DFT results

[GGA-PBEsol] tetragonal Tl2CdGeS4 (I-42m): Debye temperature Θ_D from the average sound velocity = 163.0 K
[r²SCAN] rhombohedral InBiS2 (R3m): Debye temperature Θ_D from the average sound velocity = 159.7 K
[MACE-MPA-0 (machine-learned potential)] In6P3SbAs2 (Cm): Debye temperature Θ_D from the average sound velocity = 231.6 K
[GGA-PBEsol] trigonal KIrS2 (P-3m1): Debye temperature Θ_D from the average sound velocity = 318.0 K
[GGA-PBEsol] Y2Tl2SSe3 (P3m1): Debye temperature Θ_D from the average sound velocity = 214.8 K
[HSE06] WSiGe (P3212): Debye temperature Θ_D from the average sound velocity = 489.5 K
[GGA-PBEsol] Cd3Zn3S5Se (P3m1): Debye temperature Θ_D from the average sound velocity = 258.8 K
[GGA-PBEsol] Na3TaO4 (C2/m): Debye temperature Θ_D from the average sound velocity = 456.6 K